| crystal | symmetry | system | functional | remark | result |
|---|---|---|---|---|---|
| W(110) (clean surface) | - | reaction ZrCp(NMe2)3 → C11H22N3Zr* + H* (by C-H scission; ZrCp(NMe2)3 = (cyclopentadienyl)tris(dimethylamido)zirconium) at a full inhibitor layer of aniline (bound by aniline → C6H6N* + ½ H2; 2.0 per nm²), less one molecule per cell,, cell footprint 1.48 nm², gas pressure set to 10 Pa | transition-state theory on optB88-vdW//r2SCAN+rVV10 | not checked against measurements; with estimated vibrations | Arrhenius E_a of the reaction from the adsorbed state at 250 °C 0.34 eV; log10 of the rate constant from the adsorbed state in s⁻¹ at 250 °C 9.8; base-10 logarithm of the reverse rate coefficient in s⁻¹ at 250 °C 2.3; log10 of the reaction probability at 250 °C -0.6 |
| 4H-CSi | P6_3mc, no. 186 | N-on-C substitution, polytype 4H, site C_h, q = +1, N_def = 1E20 cm^-3, carrier scattering excluded, direction-averaged | r2SCAN + T-matrix and Boltzmann transport | this method missed its lab check on dopants that give free carriers; the defect's scattering is probably a little low | lattice thermal conductivity at room temperature with a boundary scattering length of 20 nm 31.3 W/m·K; lattice thermal conductivity at room temperature with a boundary scattering length of 100 nm 89.8 W/m·K; lattice thermal conductivity at room temperature with a boundary scattering length of 1000 nm 223 W/m·K |
| In-Zn-O in the amorphous phase (In:Zn at. ratio 1:3) | - | Zn atom (bonded to 4 O; 2.92 Å from the defect) at an O vacancy (charge 0; the missing O was bonded to 2 In and 2 Zn; nearest metals Zn at 1.6 Å, Zn at 1.8 Å, In at 1.9 Å, In at 2.8 Å and Zn at 2.9 Å) | r2SCAN meta-GGA | not checked against measurements; a learned potential made the glass; with the core hole its sign may differ | initial-state contribution to the Zn 1s binding energy shift from the average over Zn atoms in the defect-free film 0.25 eV; change in the atom's initial-state Zn 1s binding energy on introducing the defect 0.06 eV |
| zinc-blende GeSi | - | Hg-on-Si substitution, chemically ordered alloy, total spin moment of 3 μ_B in the +1 charge state and 2 μ_B in the 0 charge state | HSE06 hybrid DFT | the spin is unsure; such values missed their lab check | Franck–Condon relaxation energy in charge state +1 after a vertical transition from charge state 0 0.09 eV; Huang–Rhys factor in charge state +1, starting from the geometry of charge state 0 5.3; effective phonon energy at charge +1, +1/0 configuration coordinate 16 meV; Franck–Condon relaxation energy in charge state 0 after a vertical transition from charge state +1 0.07 eV; Huang–Rhys factor in charge state 0, starting from the geometry of charge state +1 4.6; effective phonon energy at charge 0, +1/0 configuration coordinate 16 meV |
| a free-standing (001) film of 6 cation layers cut from tetragonal (P42/nmc) HfO2 | - | indexed on a 3.6 × 3.6 × 5.2 Å cell, with 2 × (O replaced by 2 F) on each face per 25 Å² cell | r2SCAN on r2SCAN+rVV10 geometries | not checked against measurements; it may have no barrier to the lower form; only metastable | surface energy γ (mean of both faces, relative to the crystal and free HF and H2O at 0 K) -1.0 J/m²; E_form referenced to monoclinic P21/c bulk and free molecular HF and H2O at 0 K -114.4 meV per cation; E(products) − E(reactants) per O replaced by 2 F when the clean slab reacts with HF and liberates H2O -1.964 eV; vacuum-level difference ΔE_vac between the two sides (absolute value) 0.00 eV |
| gas-phase reaction WO2Cl → WOCl + O | - | - | ωB97M(2)//PBE0-D3(BJ) | not checked against measurements | reaction enthalpy at 298 K 693.8 kJ/mol |
| Cu(111) (clean surface) | - | isopropoxodimethylaluminium adsorbed on a full inhibitor layer of butanethiol (bound by BuSH → C4H9S* + ½ H2; 6.1 per nm²), 1.48 nm² supercell | optB88-vdW//r2SCAN+rVV10 | not checked against measurements | E_ads of the molecule (negative = bound) -0.54 eV |
| amorphous phase of In-Ga-Zn-O with 2:1:1 cation stoichiometry | - | O atom (bonded to 2 In, 1 Ga and 1 Zn at 1.88 to 2.29 Å), quenched structure 2, no defects | LAK on r2SCAN geometries | such values missed their lab check; a learned potential made the glass | electric quadrupole coupling constant C_Q of the O-17 nucleus 2.72 MHz |